First-principles data

When gaseous MoH2F3 (name: trifluorodihydridomolybdenum) is calculated with ωB97X-D3(BJ), the Mo-H distance (center to ligand) is 1.641 Å, the shortest Mo-F distance (center to ligand) is 1.837 Å, the longest Mo-F distance (center to ligand) is 1.867 Å, the smallest F-Mo-F angle is 110 degrees, the largest F-Mo-F angle is 119 degrees and the smallest F-Mo-H angle is 79 degrees.
When the transition state of the gas-phase abstraction MoH2Cp2 + CH3 → MoHCp2 + CH4 (doublet reaction channel) is calculated with ωB97X-D3(BJ), the Mo-H distance (breaking bond) is 1.70 Å, the Mo-H Mayer bond order (breaking bond) is 0.74, the C-H distance (forming bond) is 1.98 Å and the C-H Mayer bond order (forming bond) is 0.17.
We ran ωB97X-D3(BJ) on gaseous MoHF (name: fluorohydridomolybdenum) and found that its Mo-H distance is 1.717 Å, its Mo-F distance is 1.877 Å and its F-Mo-H angle is 118 degrees.
We ran ωB97X-D3(BJ) on the transition state of the gas-phase insertion MoH2Cp2 + SiF2 → MoH(SiHF2)Cp2 (singlet path) and found that its Mo-H distance (breaking bond) is 2.64 Å, its Mo-H Mayer bond order (breaking bond) is 0.15, its Mo-Si distance (forming bond) is 2.34 Å, its Mo-Si Mayer bond order (forming bond) is 0.98, its Si-H distance (forming bond) is 1.51 Å and its Si-H Mayer bond order (forming bond) is 0.80.
We ran ωB97X-D3(BJ) on gaseous MoH2F (name: fluorodihydridomolybdenum) and found that its Mo-H distance (center to ligand) is 1.701 Å, its Mo-F distance is 1.855 Å, its smallest F-Mo-H angle is 115 degrees, its largest F-Mo-H angle is 116 degrees and its H-Mo-H angle is 107 degrees.
When gaseous MoH2Cl2⁻ (quartet, anion of: dichlorodihydridomolybdenum) is calculated with ωB97X-D3(BJ), the Mo-H distance (center to ligand) is 1.699 Å, the Mo-Cl distance (center to ligand) is 2.394 Å, the Cl-Mo-Cl angle is 147 degrees, the Cl-Mo-H angle is 101 degrees and the H-Mo-H angle is 98 degrees.
When the transition state of the gas-phase ligand exchange MoH2Cp2 + Al(CH3)2Cl → MoHCp2Cl + AlH(CH3)2 (singlet path) is calculated with ωB97X-D3(BJ), the Mo-H distance (breaking bond) is 2.47 Å, the Mo-H Mayer bond order (breaking bond) is 0.22, the Al-Cl distance (breaking bond) is 2.25 Å, the Al-Cl Mayer bond order (breaking bond) is 0.69, the Mo-Cl distance (forming bond) is 3.01 Å and the Mo-Cl Mayer bond order (forming bond) is 0.34.
When the reactant complex of the gas-phase protolysis MoH2Cp2 + CH3OH → MoH(CH3O)Cp2 + H2 (singlet) is calculated with ωB97X-D3(BJ), the Mo-H distance (bond that the reaction breaks) is 1.68 Å, the Mo-H Mayer bond order (bond that the reaction breaks) is 0.83, the H-O distance (bond that the reaction breaks) is 0.97 Å, the H-O Mayer bond order (bond that the reaction breaks) is 0.93, the Mo-O distance (bond that the reaction forms) is 3.66 Å and the Mo-O Mayer bond order (bond that the reaction forms) is 0.00.
We ran ωB97X-D3(BJ) on the reactant complex of the gas-phase insertion MoH2Cp2 + SiH2 → MoH(SiH3)Cp2 (singlet) and found that its Mo-H distance (bond that the reaction breaks) is 1.75 Å, its Mo-H Mayer bond order (bond that the reaction breaks) is 0.57, its Mo-Si distance (bond that the reaction forms) is 2.99 Å, its Mo-Si Mayer bond order (bond that the reaction forms) is 0.43, its Si-H distance (bond that the reaction forms) is 1.78 Å and its Si-H Mayer bond order (bond that the reaction forms) is 0.34.